HSE06-D3(BJ)//r2SCAN+rVV10 predicts that the reaction O-Ta(NMe2)4* + H → O-Ta(NMe2)3(NMeCH2)* + H2 (hydrogen abstraction by a radical; following O-H* + Ta(NMe2)5 → O-Ta(NMe2)4* + HNMe2; the grafted Ta is bonded to one O of the surface) on α-cristobalite SiO2(101) with 4.9 single silanols per nm² (1.63 nm² cell) (remark: not checked against measurements) has an activation barrier (from the adsorbed state) of 0.03 eV, a transition-state energy (relative to the separated reactants) of 0.09 eV, a reverse barrier (from the adsorbed products) of 0.77 eV and an overall barrier (largest rise from any state to a later one, desorption included) of 0.09 eV.